Simulation summary

monoclinic Ir2PtNiAl4 (space group Pm); PET-OMat-S (machine-learned potential); B0: 180 GPa
cubic CO2 (space group Fd-3m); PBE; B0: 212 GPa [measured: CO2 (I, Pa-3): bulk modulus 6 GPa (high-pressure phase, zero-pressure value)]
Sn3Ge5 (space group P-43m); MACE-MPA-0 (machine-learned potential); B0: 53 GPa
monoclinic WRu3O8 (space group P2/m); PET-MAD-S 1.6 (machine-learned potential); B0: 223 GPa